Task: estimate the PBEsol + non-self-consistent spin-orbit coupling on rescaled r2SCAN geometries result for a free-standing 1.18 nm diameter [0001] nanowire of MoP (space group P-6m2) (24 atoms per repeat, as Mo12P12) (remark: functionals differ widely on its moments).
Answer: density of states at the Fermi level 0.781 states/(eV atom)

Task: estimate the LAK with a full core hole on r2SCAN geometries result for an O atom (neighbours Ga at 1.79 Å (which has 4 O), Ga at 1.84 Å (4 O), Ga at 1.93 Å (5 O); 2.23 Å from the defect) at an O vacancy (charge +2; the missing O was bonded to 3 Ga; nearest metals Ga at 2.4 Å, Ga at 2.7 Å, Ga at 2.9 Å, Ga at 3.3 Å and Ga at 3.5 Å) in amorphous mixed oxide of indium, gallium and zinc in the atomic proportions 1:4:1 (broadened by 1 eV, energy scale aligned to the experimental peak of ZnO) (remark: such values missed their lab check; a learned potential made the glass).
Answer: onset of the O K-edge absorption (where the cross-section reaches 0.25 Mb) 533.08 eV, centroid of the O K-edge absorption (over 528 to 548 eV) 538.94 eV, peak energy of the O K-edge absorption (1st of 3 peaks) 534.8 eV, peak energy of the O K-edge absorption (2nd of 3 peaks) 536.4 eV and peak energy of the O K-edge absorption (3rd of 3 peaks) 541.3 eV

Q: What does LAK on r2SCAN geometries give for an H atom (neighbours In at 1.76 Å (which has 4 O), Zn at 1.94 Å (3 O); nearest O at 2.67 and 2.76 Å) at an O vacancy holding one H (charge -1; as H on metal; the missing O was bonded to 1 In, 1 Ga and 1 Zn; nearest metals Zn at 1.7 Å, Ga at 1.9 Å, In at 2.6 Å, Ga at 3.0 Å and Ga at 3.4 Å) in amorphous In-Ga-Zn oxide (In:Ga:Zn = 1:2:1) (remark: such values missed their lab check, which had only other elements; a learned potential made the glass; it may ionize in a larger cell; metals trap two of the electrons, and in HSE06 such forms are almost never as stable as charge +1)?
A: The quadrupole coupling C_Q of ²H is 0.064 MHz and the field-gradient asymmetry η is 0.18.

Task: estimate the RPBE ΔSCF on r2SCAN+rVV10 geometries result for an Al atom (bonded to O and 2 C, and to 2 W of the surface) of intact adsorbed AlMe2(OiPr) on bare W(110) (coverage 0.88 per nm²) (remark: its lab check passed, but had no case like this; its calibration, in a metal, may not carry over; at best metastable, as a reacted form is lower).
Answer: core-level Al 2p3/2 binding energy (from the Fermi level, calibrated to one measured line) 72.76 eV

Task: estimate the HSE06 hybrid DFT result for the (Au_Si–Sn_Si) defect complex in diamond cubic Si (charge 0, spin 1/2, about Cs symmetry, nucleus: Au with 3 Si at 2.36 to 2.40 Å and 1 Sn at 2.67 Å, part of the defect, 2.4 Å from the atom with the most spin) (remark: transition-metal guests' couplings missed their lab check; the orbital term is left out, and may be large).
Answer: isotropic ¹⁹⁷Au hyperfine coupling a -31.1 MHz and axial ¹⁹⁷Au hyperfine coupling b (A∥ = a + 2b) 19.6 MHz

Task: estimate the r2SCAN meta-GGA result for Na on Ta's site in Ta2C (space group P-3m1) (rich limits set by the pure elements or spontaneous vacancies, ignoring other compounds) (remark: not checked against measurements).
Answer: solution energy (Ta-rich, Na from bulk Na) 4.54 eV and solution energy (C-rich, Na from bulk Na) 3.44 eV

Task: estimate the HSE06 hybrid DFT result for V_Si near the SiO2/4H-SiC(1-100) interface (4H-SiC region, 5.5 Å from interface no. 1, 4 C in the site's first coordination shell) (remark: one site in one model; the defect moves or rebonds away from this site; this method missed its lab check).
Answer: transition level above valence band of amorphous SiO2 (+1/0) 4.22 eV, transition level below conduction band of amorphous SiO2 (+1/0) 3.25 eV, transition level above valence band of 4H-SiC (0/-1) 2.27 eV, transition level below conduction band of 4H-SiC (0/-1) 0.86 eV, transition level above valence band of amorphous SiO2 (0/-1) 4.43 eV and transition level below conduction band of amorphous SiO2 (0/-1) 3.05 eV

Q: What does rev-vdW-DF2 give for CH2NH2 adsorbed on Al-terminated NiAl(100) (remark: this method missed its lab check)?
A: The formation energy (against CH4(g), NH3(g) and H2(g)) is -0.49 eV.

Task: estimate the HSE06 hybrid DFT result for Sc on Ga's site next to a vacancy of Ga in wurtzite GaN (space group P63mc) (charge -1, spin 1, about Cs symmetry, nucleus: Ga with 4 N at 1.92 to 1.96 Å, 1.92 Å from the atom with the most spin, mean of 2 alike) (remark: the isotropic part lacks core polarization).
Answer: isotropic ⁶⁹Ga hyperfine coupling a -51.1 MHz and axial ⁶⁹Ga hyperfine coupling b (A∥ = a + 2b) 0.43 MHz

Task: estimate the harmonic transition-state theory on optB88-vdW//rev-vdW-DF2 result for HCOOH* → COOH* + H* on Ru(0001) precovered with 1.3 dmbd nm⁻² (1.59 nm² cell, dmbd: 2,3-dimethylbutadiene) (remark: the same calculation in rev-vdW-DF2 missed its lab check on clean surfaces' barriers; any barrier to entering the layer is left out).
Answer: log10 of the reaction probability per collision from the gas (300 °C, if the layer doesn't block it) -0.1

Q: What does ωB97M-V/SMD//B3LYP-D4 give for the intermediate in the aqueous cleavage of the Si-N bond of Si(OSi(OH)3)(OH)2-NHSiH3 (a cluster model of nitride with silica on it) by HF2⁻ with NH4⁺ (3 further explicit waters, etchant at 1 mol/L, its parts already together, associative path; at this point: adduct)?
A: The Si-N Wiberg bond order (bond to the leaving group) is 0.39, the intrinsic atomic orbital charge on the central Si is 1.90 e, the intrinsic atomic orbital charge on the leaving N is -0.93 e and the Si-F Wiberg bond order (new bond) is 0.49.

Q: What does ωB97M-V with measured sublimation enthalpies and rev-vdW-DF2's formation energy of the solid give for the reaction Ni(EtCp)2(g) + 4 SiH2I2(g) → NiSi2(s) + 2 cyclo[C(CHCH3)CHCHCHCH](g) + 2 SiI4(g) + 5 H2(g) (remark: this method missed its lab check)?
A: The reaction enthalpy at 298 K is 0.33 eV.